Simulation summary

HSE06 run on ordered Hf0.5Zr0.5O2 (Pc, #7), Al_Zr–La_Zr pair, polar orthorhombic phase, Hf and Zr in alternate (001) planes, charge -1, spin 1/2, about C1 symmetry, nucleus: La with 8 O at 2.31 to 2.90 Å, part of the defect, 4.48 Å from the atom with the most spin (remark: this charge is never the stable one; the isotropic part lacks core polarization) finished: ¹³⁹La isotropic hyperfine coupling constant = 72.0 MHz, lanthanum-139 axial hyperfine parameter b (with A∥ = a + 2b) = 23.6 MHz
HSE06 run on hexagonal La2O3 (P-3m1, #164), point defect Zn_La, charge +2, spin 3/2, about C3v symmetry, nucleus: La with 7 O at 2.34 to 2.76 Å, 2.75 Å from the atom with the most spin, mean of 3 alike (remark: a lower, rearranged state exists; the ground state is unsure; the isotropic part lacks core polarization) finished: ¹³⁹La isotropic hyperfine coupling constant = -7.83 MHz, lanthanum-139 axial hyperfine parameter b (with A∥ = a + 2b) = 0.62 MHz
HSE06 run on HfSiO4 (I41/amd), La on Hf's site next to interstitial H, charge -1, spin 1/2, about C1 symmetry, nucleus: La with 8 O at 2.31 to 2.50 Å and 1 H at 2.62 Å, part of the defect, 2.62 Å from the atom with the most spin (remark: this charge is never the stable one; the isotropic part lacks core polarization) finished: ¹³⁹La isotropic hyperfine coupling constant = -19.3 MHz, lanthanum-139 axial hyperfine parameter b (with A∥ = a + 2b) = -0.46 MHz